Simulation summary

## cubic IrNbTaTi (F-43m, #216)
optB88-vdW results
ΔH_f: -0.5 eV/atom

## monoclinic HgK2SiS3Se (Cm, #8)
WC results
ΔH_f: -0.8 eV/atom

## Mn4Zn3GaPb4 (Amm2)
HSE06 results
remark: not the ground state
ΔH_f: 0.0 eV/atom

## monoclinic Zn3HgS2Se2 (Pm, #6)
AM05 results
remark: doubtful: it includes the strain energy of another functional's geometry
ΔH_f: -0.5 eV/atom